Computed values

Calculations on the (100) facet of defect chalcopyrite zinc thiogallate in No. 82 with band alignment in G0W0 (on r²SCAN's bands) (remark: about 0.6 eV less on a face of like energy) yield a G₀W₀ ionization energy (IE) of the lowest-energy facet of 8.37 eV and a G0W0 electron affinity of 4.35 eV.
With band alignment in G0W0 (on r²SCAN's bands), we obtain for the (100) facet of Sb2Te2S in No. 62 a G₀W₀ ionization energy (IE) of the lowest-energy facet of 5.28 eV and a G0W0 electron affinity of 4.60 eV.
With band alignment in G0W0 (on r²SCAN's bands), we obtain for the (001) facet of bismuth disulfide in No. 12 a G₀W₀ ionization energy (IE) of the lowest-energy facet of 5.76 eV.
With band alignment in G0W0 (on r²SCAN's bands), we obtain for the (010) facet of As4Se2S3 in No. 15 (remark: the crystal distorts in a learned potential) a G₀W₀ ionization energy (IE) of the lowest-energy facet of 5.86 eV and a G0W0 electron affinity of 4.21 eV.
With band alignment in G0W0 (on r²SCAN's bands), we obtain for the (111) facet of Y3LaO6 in No. 206 a G₀W₀ ionization energy (IE) of the lowest-energy facet of 7.01 eV and a G0W0 electron affinity of 1.06 eV.
Calculations on the (0001) facet of SbSiTe3 in No. 148 with band alignment in G0W0 (on r²SCAN's bands) yield a G₀W₀ ionization energy (IE) of the lowest-energy facet of 5.28 eV and an electron affinity χ of the lowest-energy surface from G_0W_0 of 4.27 eV.
Calculations on the (001) facet of Al7ScN8 in No. 8 with band alignment in G0W0 (on r²SCAN's bands) yield a G₀W₀ ionization energy (IE) of the lowest-energy facet of 6.82 eV and an electron affinity χ of the lowest-energy surface from G_0W_0 of 0.84 eV.
Calculations on the (100) facet of calcium metasilicate in No. 14 with band alignment in G0W0 (on r²SCAN's bands) yield a G₀W₀ ionization energy (IE) of the lowest-energy facet of 8.70 eV and an electron affinity χ of the lowest-energy surface from G_0W_0 of 0.55 eV.